Simulation summary

PET-MAD-S 1.6+D3(BJ) (machine-learned potential) gives Ga$_{4}$Te$_{2}$SeS in P3m1 (-1.2% biaxial strain in the (0001) plane) (remark: without LO-TO splitting) a highest Γ-point phonon frequency of 314 1/cm.
SevenNet-0 (machine-learned potential) gives BaSrNbTiO$_{6}$ in P4mm (+2.4% biaxial strain in the (001) plane) a strain energy per atom of 13.83 meV/atom and a mean in-plane stress (negative in compression) of 6.674 GPa.
MACE-MPA-0 (machine-learned potential) predicts that LiInSeTe in P3m1 has a bulk modulus of 32 GPa.
DFT (PBE) predicts that W$_{2}$NbSi$_{6}$ in C2/m has a mean density of states in a window of roughly ±0.2 eV centred on E$_{F}$ of 0.260 states/eV per atom.